Computed values

| formula | system | functional | density of electronic states g(E) within roughly 0.2 eV on either side of the Fermi level [states/eV per atom] |
|---|---|---|---|
| HfTa2Nb2 | (0001) film, about 10 Å thick (on the ordered crystal's own axes), with Mo for the outermost Ta | r2SCAN meta-GGA | 1.100 |